DFT results

1. zinc-blende CdTe (F-43m), Cl on Te's site next to interstitial H, charge 0, atom: Te with 4 Cd at 2.84 to 2.86 Å, 4.6 Å from the defect: HSE06 ΔSCF on r2SCAN geometries (remark: such values missed their lab check, which had only other elements) Te 3d XPS chemical shift relative to the defect-free host 0.09 eV